Calculated properties

HSE06 predicts that Li on Al's site next to a vacancy of N in wurtzite AlN [P63mc] (charge -2, spin 1/2, about Cs symmetry, nucleus: N with 4 Al at 1.86 to 1.94 Å, 4.79 Å from the atom with the most spin, mean of 2 alike) has a ¹⁴N principal hyperfine coupling constant (smallest in magnitude) of 22.8 MHz, a ¹⁴N principal hyperfine coupling constant (middle by magnitude) of 23.0 MHz, a principal ¹⁴N hyperfine coupling constant of largest magnitude of 28.7 MHz and a core contribution to A_iso(¹⁴N) of -1.36 MHz.
HSE06 gives calcium replacing gallium (Ca_Ga) in wurtzite GaN (charge 0, spin 1/2, about Cs symmetry, nucleus: N with 3 Ga at 1.96 to 1.98 Å and 1 Ca at 2.26 Å, with the most spin) a ¹⁴N principal hyperfine coupling constant (smallest in magnitude) of -8.03 MHz, a ¹⁴N principal hyperfine coupling constant (middle by magnitude) of -8.08 MHz, a principal ¹⁴N hyperfine coupling constant of largest magnitude of 100 MHz and a core contribution to A_iso(¹⁴N) of -36.7 MHz.
HSE06 predicts that carbon replacing silicon paired with titanium replacing silicon (C_Si–Ti_Si) in beta-N₄Si₃ (charge -1, spin 1/2, about Cs symmetry, nucleus: N with 2 Si at 1.67 to 1.68 Å and 1 Ti at 1.93 Å, 1.93 Å from the atom with the most spin, mean of 2 alike) has a ¹⁴N principal hyperfine coupling constant (smallest in magnitude) of -2.82 MHz, a ¹⁴N principal hyperfine coupling constant (middle by magnitude) of -3.69 MHz, a principal ¹⁴N hyperfine coupling constant of largest magnitude of -4.84 MHz and a core contribution to A_iso(¹⁴N) of 0.58 MHz.
HSE06 gives carbon replacing nitrogen paired with carbon replacing nitrogen (C_N–C_N) in hexagonal BN (at the measured lattice, charge +1, spin 1/2, about C2v symmetry, nucleus: N with 3 B at 1.42 to 1.46 Å, 2.56 Å from the atom with the most spin) a ¹⁴N principal hyperfine coupling constant (smallest in magnitude) of -1.94 MHz, a ¹⁴N principal hyperfine coupling constant (middle by magnitude) of -2.35 MHz, a principal ¹⁴N hyperfine coupling constant of largest magnitude of 17.9 MHz and a core contribution to A_iso(¹⁴N) of -6.67 MHz.